Computed values

Task: estimate the r2SCAN+rVV10 result for Ca₉YCu₈O₁₆Cl₄ (Cmmm, #65).
Answer: magnetization M 0.00 Bohr magnetons per atom